Computed values

bare Ru(0001), reaction Si(NCO)4 → Si(NCO)3* + NCO* at a full inhibitor layer of (dimethylamino)trimethylsilane (bound by SiMe3(NMe2) → SiC5H14N* + ½ H2; 1.9 per nm²), less one molecule per cell,, 1.57 nm² cell, gas at 10 Pa / transition-state theory on optB88-vdW//r2SCAN+rVV10 (remark: not checked against measurements; an unconfirmed saddle; the product can fall back, so it assumes a further step that takes 1 s; with estimated vibrations) / log10(net TOF / s⁻¹) at 150 °C, without competing reactions: -11.4 / log10(net TOF / s⁻¹) at 250 °C, without competing reactions: -8.9 / log10(net TOF / s⁻¹) at 350 °C, without competing reactions: -7.2
amorphous SiO2 with 4.1 OH/nm², reaction [C4H12NSi]* + CoCp(CO)2 → [C4H12NSi]Co(C5H5)(CO)* + CO (CoCp(CO)2 = dicarbonyl(cyclopentadienyl)cobalt) at a full inhibitor layer of bis(dimethylamino)dimethylsilane (bound by SiMe2(NMe2)2 + H* → SiC4H12N* + C2H7N; 2.1 per nm²), 1.45 nm² supercell, gas pressure 10 Pa / transition-state theory on r2SCAN+rVV10 (remark: not checked against measurements; one patch of a glass that a learned potential made; the slab has a lower form; with estimated vibrations) / log10(net TOF / s⁻¹) at 150 °C, without competing reactions: -17.5 / log10(net TOF / s⁻¹) at 250 °C, without competing reactions: -14.2 / log10(net TOF / s⁻¹) at 350 °C, without competing reactions: -12.0
pristine (100) surface of TiN, reaction 2 C2H5S* → C4H10S* + S* at a full inhibitor layer of ethanethiol (bound by EtSH → C2H5S* + ½ H2; 5.0 per nm²), surface cell area 1.78 nm² / rev-vdW-DF2//r2SCAN+rVV10 (remark: r2SCAN+rVV10 missed its lab check on layers' densities and losses) / activation energy (E_act): 1.45 eV
amorphous HfO2 with 6.7 OH/nm², reaction O-H* + HfCpCl3 → O-HfCl3* + CpH (HfCpCl3 = trichloro(cyclopentadienyl)hafnium) at a full inhibitor layer of butanethiol (bound by BuSH + OH* → C4H9S* + H2O; 3.3 per nm²), less one molecule per cell,, 1.19 nm² supercell, gas pressure 10 Pa / transition-state theory on rev-vdW-DF2//r2SCAN+rVV10 (remark: not checked against measurements; one patch of a glass that a learned potential made; with estimated vibrations) / base-10 logarithm of the unimolecular rate constant from the adsorbed state in s⁻¹ at 250 °C: -0.9
bare Cu(111), reaction [C5H4N]* + Ru(PhEt)(Et-chd) → [C5H4N]Ru(PhEt)* + Et-chd (Ru(PhEt)(Et-chd) = (1-ethyl-1,4-cyclohexadiene)(ethylbenzene)ruthenium) at a full inhibitor layer of pyridine (bound by pyridine → C5H4N* + ½ H2; 4.7 per nm²), 1.48 nm² cell, gas at 10 Pa / transition-state theory on r2SCAN+rVV10 (remark: not checked against measurements; a surface atom is drawn up, over an unknown barrier; from a constrained structure, not a true saddle; with estimated vibrations) / kB T² d ln k/dT for the reaction from the adsorbed state at 250 °C: 3.77 eV / log10 of the forward prefactor in s⁻¹ at 250 °C, with the adsorbed state as the initial state: 15.9 / base-10 logarithm of the unimolecular rate constant from the adsorbed state in s⁻¹ at 250 °C: -20.5 / log10 of the reaction probability at 250 °C: -33.8
amorphous Al2O3 with 7.2 OH/nm², reaction Ru(acac)3 → Ru(acac)2* + acac* (Ru(acac)3 = tris(acetylacetonato)ruthenium), 2.22 nm² supercell, gas pressure 10 Pa / transition-state theory on r2SCAN+rVV10 (remark: this method missed its lab check on sticking probabilities; a lower, reacted state exists; one patch of a glass that a learned potential made; the slab has a lower form; with estimated vibrations) / log10 of the forward prefactor in s⁻¹ at 250 °C, with the adsorbed state as the initial state: 12.8 / base-10 logarithm of the unimolecular rate constant from the adsorbed state in s⁻¹ at 250 °C: -5.3
amorphous Si3N4 with 4.3 NH2 and 4.3 NH per 100 Å² of surface, reaction N-H* + HfCp(NMe2)3 → N-Hf(C5H5)(NMe2)2* + HNMe2 (HfCp(NMe2)3 = (cyclopentadienyl)tris(dimethylamido)hafnium), surface cell area 1.16 nm² / r2SCAN+rVV10 (remark: one patch of a glass that a learned potential made; the slab has a lower form) / dTS(H–N) of the bond formed in the reaction: 1.35 Å / dTS(Hf–N) of the bond formed in the reaction: 2.56 Å / N–H separation at the saddle point for the bond that breaks: 1.25 Å / Hf–N separation at the saddle point for the bond that breaks: 2.26 Å / TS imaginary frequency (lower bound): 925 1/cm / ΔZPE‡ relative to the separated reactants: -0.03 eV
clean Mo(110), reaction Mo(CO)6 → Mo(CO)6* (between the inhibitors) at a full inhibitor layer of pyridine (bound by pyridine → C5H4N* + ½ H2; 4.6 per nm²), less one molecule per cell,, 1.54 nm² supercell, gas pressure 10 Pa / transition-state theory on r2SCAN+rVV10 (remark: not checked against measurements; from a constrained structure, not a true saddle; the top may be a constrained point on the way into the layer; with estimated vibrations) / log10 of the forward prefactor in s⁻¹ at 250 °C, with the adsorbed state as the initial state: 9.4 / base-10 logarithm of the unimolecular rate constant from the adsorbed state in s⁻¹ at 250 °C: 11.3
bare W(110), reaction C6H18NSi2* → CH2* + C5H16NSi2* at a full inhibitor layer of hexamethyldisilazane (bound by SiMe3(NHSiMe3) → Si2C6H18N* + ½ H2; 2.0 per nm²), 1.48 nm² cell / r2SCAN+rVV10 (remark: this method missed its lab check on layers' densities and losses; some of the layer's molecules broke further as it was packed) / activation energy (E_act): 0.12 eV
bare cubic TaN(100), distorted, reaction [C6H6N]* + Ta(NMe2)5 → NMe2* + [C6H6N]Ta(NMe2)4* (Ta(NMe2)5 = pentakis(dimethylamido)tantalum) at a full inhibitor layer of aniline (bound by aniline → C6H6N* + ½ H2; 3.9 per nm²), less one molecule per cell,, 1.54 nm² cell / r2SCAN+rVV10 (remark: not checked against measurements; from a constrained structure, not a true saddle; its electronic state is in doubt; the ideal slab's distortion is peculiar to this cell) / apparent activation energy relative to the separated reactants: 4.94 eV / barrier height measured from the adsorbed state: 6.04 eV
disordered RuO2/Ru(0001) with 3.8 OH nm⁻², a stand-in for ruthenium's native oxide, bis(ethylcyclopentadienyl)ruthenium adsorbed on a full inhibitor layer of butylphosphonic acid (bound by BuPO3H2 + OH* → PC4H10O3* + H2O; 3.8 per nm²), surface cell area 1.57 nm² / r2SCAN+rVV10 (remark: one patch of a glass that a learned potential made) / d(H_mol···O_inh), shortest: 2.17 Å / precursor Ru height relative to the top of the undisturbed layer (highest heavy atom): 0.9 Å / net QTAIM (Bader) charge of the adsorbed species: 0.20 e
hydroxylated monoclinic ZrO2(-111), with 4.5 bridging OH per nm², carrying the product of Ru(dmbd)(CO)3 → Ru(dmbd)(CO)2* + CO, reaction Ru(dmbd)(CO)2* + H2 → Ru(dmbd)(CO)2(H2) (which leaves the surface), 1.33 nm² supercell, gas pressure 10 Pa / transition-state theory on rev-vdW-DF2//r2SCAN+rVV10 (remark: not checked against measurements) / kB T² d ln k/dT for the reaction from the adsorbed state at 250 °C: 0.69 eV / base-10 logarithm of the unimolecular rate constant from the adsorbed state in s⁻¹ at 250 °C: 7.1 / base-10 logarithm of the reverse rate coefficient in s⁻¹ at 250 °C: 9.4 / log10 of the reaction probability at 250 °C: -6.2